Calculated properties

| Compound | Space group | System | Method | Result | experiment |
|---|---|---|---|---|---|
| Ni-Ti compound NiTi | P4/mmm, No. 123 | - | GGA-PBEsol | computed band-gap energy 0.00 eV | NiTi (phase not stated): band gap = 0 eV (metallic, no gap) |
| hafnium zirconium molybdenum nitride HfZrMo4N6 | P312, No. 149 | +1% biaxial strain in (0001), no Poisson relaxation | r²SCAN | DOS near EF (about ±0.4 eV) 0.307 states/eV per atom; E_strained − E_unstrained 4.566 meV/atom; ⟨σ∥⟩ (tension positive) 6.686 GPa | - |